DFT results

| compound | space group | system | functional | formation energy [eV] |
|---|---|---|---|---|
| In3PAsSb | P-4m2 | neutral indium vacancy defect (next to 2 As and 2 P), 24-site supercell, all Δμ = 0 relative to the elemental phases | SevenNet-0 (machine-learned potential) | 2.56 |